Computed values

Crystal  Space group  Functional  Theoretical VBM–CBM gap [eV]
Al<sub>3</sub>Pt<sub>2</sub>Sr<sub>2</sub>  C2/m  HISS  0.00